First-principles data

| crystal | symmetry | system | theory | result | experiment |
|---|---|---|---|---|---|
| Hg2SSe | R3m | R3m order with 38% unlike pairs | PET-OMat-S (machine-learned potential) | atomic volume 28.9 Å^3/atom | - |
| NiAs-type BeTe | P63/mmc | at 10 GPa | hybrid DFT (HSE06) | theoretical band-gap energy 0.00 eV | BeTe (F-43m) at ambient pressure: band gap = 2.8 eV (indirect) |